r2SCAN+rVV10 run on Na single atom on pristine 1T-phase HfSe2 monolayer, free-standing, at the relaxed adatom position (remark: the spin state depends on the k-mesh) finished: Hirshfeld moment of Na = 0.00 μB, net spin moment = 1 μB
r2SCAN+rVV10 run on isolated Na adatom on free-standing graphene containing a Stone-Wales defect, at the relaxed adatom position (remark: the spin state depends on the k-mesh) finished: Hirshfeld moment of Na = 0.00 μB, net spin moment = 0 μB
r2SCAN+rVV10 run on single Na atom on suspended pristine single-layer 1H-MoS2, 6% biaxial tension applied, at the relaxed adatom position (remark: the spin state depends on the k-mesh) finished: Hirshfeld moment of Na = 0.00 μB, net spin moment = 1 μB
r2SCAN+rVV10 run on Na single atom on pristine 1T-phase HfS2 monolayer, free-standing, at the first-order saddle point of the penetration path (remark: the spin state depends on the k-mesh) finished: Hirshfeld moment of Na = 0.00 μB, net spin moment = 1 μB
r2SCAN+rVV10 run on one Na atom on an ideal, vacancy-free InSe ML membrane (freestanding), at the first-order saddle point of the penetration path (remark: the spin state depends on the k-mesh) finished: Hirshfeld moment of Na = 0.00 μB, net spin moment = 1 μB